formula  space group  case  method  remark  result
Na atom dissolved interstitially in amorphous ZnSnO3  -  ε_F = E_g/2, referenced to the VBM  DD-PBE0 on r2SCAN geometries  not checked against measurements; a learned potential made the glass  preferred charge state 1 e
low-density amorphous InGaZnO4 (5.53 g/cm³)  -  O atom (bonded to 1 In and 2 Ga; 2.76 Å from the defect) (the lower in coupling of 2 such) at an O vacancy holding one H (charge +1; as H on metal; the missing O was bonded to 2 In, 1 Ga and 1 Zn; nearest metals Ga at 1.7 Å, Zn at 2.0 Å, In at 2.6 Å, In at 2.9 Å and Ga at 3.2 Å)  LAK on r2SCAN geometries  such values missed their lab check; a learned potential made the glass  ¹⁷O QCC (C_Q) 5.13 MHz
amorphous Si3N4 with surface densities of 4.3 NH2 and 4.3 NH per nm²  -  reaction N-H* + MoO2Cl2 → N-MoO2Cl* + HCl at a full inhibitor layer of methanesulfonic acid (bound by MeSO3H + NH2* → CH3SO3* + NH3; 3.4 per nm²), less one molecule per cell,, in-plane cell area 1.16 nm², pressure of the gas 10 Pa  transition-state theory on HSE06-D3(BJ)//r2SCAN+rVV10  not checked against measurements; its edge-sharing tetrahedra may be unusually reactive; one patch of a glass that a learned potential made; the slab has a lower form; with estimated vibrations  common logarithm of the net per-site reaction rate in s⁻¹ at 250 °C, competition from other reactions ignored -3.9; common logarithm of the net per-site reaction rate in s⁻¹ at 400 °C, competition from other reactions ignored -3.3; common logarithm of the net per-site reaction rate in s⁻¹ at 550 °C, competition from other reactions ignored -2.9
bare TiN(100)  -  reaction IiPr → C9H15N2* + H* (by C-H scission, on the surface's metal atoms; IiPr = 1,3-diisopropylimidazol-2-ylidene), 1.16 nm² cell  r2SCAN+rVV10  this method missed its lab check on barriers; crowded by its periodic images  surface reaction barrier starting from the adsorbed state 1.71 eV
the reaction AlH(N(CH3)3)* → Al(N(CH3)3)* + H* on Pt(111)  -  -  r2SCAN+rVV10//rev-vdW-DF2  the same calculation in rev-vdW-DF2 missed its lab check; a pose with a barely broken bond is lower; the saddle is mainly another motion than the bond's breaking  transition-state energy relative to the adsorbed reactant 0.00 eV
uncovered (0001) face of cobalt  -  Cl atom (in Cl2Si; bonded to Si; one of 2 alike) of reacted SiCl4 (split into Cl2Si (on Co) and 2 × Cl (on Co)), adsorbed at an areal density of 1.19/nm²  RPBE ΔSCF on r2SCAN+rVV10 geometries  not checked against measurements; other products may be lower  chemical shift of the chlorine 2p3/2 binding energy relative to chlorine bonded to silicon in SiCl4 vapour, corrected by adding the work function of the adsorbate-free surface -2.88 eV
gallium zinc oxide (amorphous, 5 Ga per 1 Zn)  -  Ga atom (neighbours O at 1.80, 1.85 and 1.89 Å; nearest metal Ga at 2.59 Å; 1.95 Å from the defect) with the most spin in its sphere at an O vacancy holding one H (charge 0; as H on metal; the missing O was bonded to 3 Ga; nearest metals Ga at 1.9 Å, Ga at 1.9 Å, Ga at 2.0 Å, Ga at 3.6 Å and Zn at 3.7 Å)  LAK on r2SCAN geometries  not checked against measurements; a learned potential made the glass; the isotropic part lacks core polarization; this form is never the stable one in HSE06  ⁶⁹Ga isotropic HFC constant 1238 MHz; ⁶⁹Ga hyperfine tensor eigenvalue closest to zero 1177 MHz; ⁶⁹Ga HFC tensor principal value of intermediate magnitude 1181 MHz; gallium-69 principal hyperfine parameter A of largest magnitude 1354 MHz
C–N bond scission in CN* to give C* and N* on Rh(111) at a precoverage of 4.0 C/nm²  -  surface cell area 1.01 nm²  harmonic transition-state theory on r2SCAN+rVV10//rev-vdW-DF2  the same calculation in rev-vdW-DF2 missed its lab check on clean surfaces' barriers; the layer rearranges into a higher form than its reference, and a lower one may exist; the slab's lower magnetic state isn't used  log10 k_f(200 °C) in s⁻¹ -8.2; log10 k_f(300 °C) in s⁻¹ -4.8; log10 k_f(400 °C) in s⁻¹ -2.3
the reaction Hf(HI)N* → HfN* + HI* on Hf/N-terminated HfN(100)  -  -  RPBE//rev-vdW-DF2  the program warned about an electronic state; freeing the products takes more than this barrier; the saddle is mainly another motion than the bond's breaking; a reactant or product has no intact minimum  transition-state energy relative to the adsorbed reactant 0.22 eV
gas-phase dissociation BMeCl2 → BCl2 + CH3  -  -  PBE0-D3(BJ)//ωB97X-D3(BJ)  not checked against measurements  BDE at 0 K 4.41 eV
amorphous SiO2 with 4.1 OH/nm²  -  reaction [CHO2]* + Ru(tmm)(CO)3 → [CHO2]Ru(tmm)(CO)2* + CO (Ru(tmm)(CO)3 = tricarbonyl(trimethylenemethane)ruthenium) at a full inhibitor layer of HCOOH (bound by HCOOH + OH* → CHO2* + H2O; 4.1 per nm²), in-plane cell area 1.45 nm², pressure of the gas 10 Pa  transition-state theory on r2SCAN+rVV10  not checked against measurements; an unconfirmed saddle; one patch of a glass that a learned potential made; the slab has a lower form; with estimated vibrations  log10 of the forward prefactor in s⁻¹ at 250 °C, with the adsorbed state as the initial state 11.9; decadic logarithm of the rate coefficient in s⁻¹ for reaction out of the adsorbed state at 250 °C -6.3
orthorhombic RhSi  Pnma  rhodium vacancy (V_Rh)  r2SCAN + transition-state theory with r2SCAN vibrations  this method missed its lab check on diffusion in compounds; a lower path may exist  log10 of the defect diffusion coefficient along the a axis in cm²/s at 300 °C -24.1
gaseous [In(iPr)3]2  -  -  PBE0-D3(BJ)  -  dipole moment μ 0.02 D; HOMO level -6.04 eV; calculated HOMO-LUMO energy gap 5.00 eV; zero-point vibrational energy 1462.7 kJ mol⁻¹; standard-state entropy at 298 K 847 J/(mol K); harmonic wavenumber of the strongest infrared band 3004 cm⁻¹
amorphous Al2O3 with 7.2 OH/nm²  -  reaction C6H6N* + H2O → aniline + OH* at a full inhibitor layer of aniline (bound by aniline + OH* → C6H6N* + H2O; 4.5 per nm²), 1.11 nm² supercell  rev-vdW-DF2//r2SCAN+rVV10  r2SCAN+rVV10 missed its lab check on layers' densities and losses; one patch of a glass that a learned potential made; the slab has a lower form  reaction energy from the separated reactants to the adsorbed products -0.61 eV; reaction energy including product desorption, relative to the separated reactants -0.22 eV; product desorption energy 0.39 eV
Cl-covered Si(001)-2×1, strained by +3.0% in its plane  -  reaction H2(g) + Cl* → H* + HCl(g) (exchange with a surface group; the two bonds swap partners) at a surface Si atom, 2.51 nm² cell  r2SCAN+rVV10  -  product-state bond length of the newly formed H–Si bond 1.49 Å
gas-phase dissociation GeHMe2⁺ → GeMe2 + H⁺  -  -  ωB97M-V//ωB97X-D3(BJ)  not checked against measurements; a structure keeps a stray imaginary mode  fragmentation energy at 0 K 8.99 eV